[MACE-MPA-0 (machine-learned potential)] LaYSc2O6 in R3, #146, neutral scandium vacancy (V_Sc) (site 1 of 2), 30-atom supercell, referenced to the pure elements: defect formation energy = 9.9 eV
[DFT (PBEsol)] In2Al3SbAs4 in P1, #1, neutral antisite antimony on the aluminum sublattice (Sb_Al) (site 1 of 3), 30-atom supercell, referenced to the pure elements (remark: doubtful: it includes the strain energy of another functional's geometry): defect formation energy = 1.8 eV
[PBE+D3(BJ)] GeSi2N4 in Cc, #9, neutral antisite germanium on the silicon sublattice (Ge_Si) (site 2 of 2), 28-atom supercell, referenced to the pure elements (remark: doubtful: it includes the strain energy of another functional's geometry): defect formation energy = 2.3 eV
[DFT (PBE)] Na5LiF6 in P-3m1, #164, neutral fluorine vacancy (V_F) (site 2 of 3), 36-atom supercell, referenced to the pure elements (remark: doubtful): defect formation energy = 6.5 eV
[r2SCAN+D3(BJ)-ATM] SnPt3S2Se6 in P3m1, #156, neutral selenium vacancy (V_Se) (site 5 of 6), 36-atom supercell, referenced to the pure elements (remark: doubtful: it includes the strain energy of another functional's geometry): defect formation energy = 2.1 eV
[RPBE] ordered Cd0.5Zn0.5Se in P3m1, #156, neutral selenium vacancy (V_Se) (next to 4 Cd), 32-atom supercell, referenced to the pure elements (remark: doubtful: it includes the strain energy of another functional's geometry): defect formation energy = 1.3 eV
[DFT-LDA] ordered ZrSe0.5Te1.5 in P3m1, #156, neutral copper interstitial (Cu_i), 24-atom supercell, referenced to the pure elements (remark: doubtful: it includes the strain energy of another functional's geometry): defect formation energy = 0.3 eV
[DFT (PBE)] LaAgO2 in P63/mmc, #194, neutral oxygen vacancy (V_O), 32-atom supercell, referenced to the pure elements: defect formation energy = 4.2 eV
[DFT (PBE)] LaRu2P2 in I4/mmm, #139, neutral phosphorus vacancy (V_P), 25-atom supercell, referenced to the pure elements: defect formation energy = 3.8 eV
[r2SCAN meta-GGA] SnSi3Ge4 in Cm, neutral Sn vacancy, 32-atom cell, from the pure elements (remark: doubtful: it includes the strain energy of another functional's geometry): defect formation energy = 2.6 eV
[r2SCAN meta-GGA] aluminum(III) oxide (Al2O3) in R3m, #160, neutral aluminum vacancy (V_Al) (5-fold site), supercell size: 35 atoms, chemical potential limit: O-rich: defect formation energy = 3.9 eV
[SCAN] TaNb2MoAl12 in Pmmm, #47, neutral antisite molybdenum on the niobium sublattice (Mo_Nb), 32-atom supercell, referenced to the pure elements (remark: doubtful: it includes the strain energy of another functional's geometry): defect formation energy = 0.8 eV